First-principles data

a shorted capacitor of polar (Pca21) Hf0.5Zr0.5O2 (001) between W(110) electrodes, 8 cation planes thick, ordered alloy, bcc W strained to fit the film, abrupt single-domain model, polarization counted from cubic fluorite, with 1/6 O removed for each outermost cation at its top interface, at the top electrode by PBEsol with a finer k-mesh on r²SCAN+rVV10 geometries (remark: the same calculation in r2SCAN+rVV10 missed its lab check; includes any change in the interface's bonding) → Φn(P away from electrode) − Φn(P toward electrode) -0.33 eV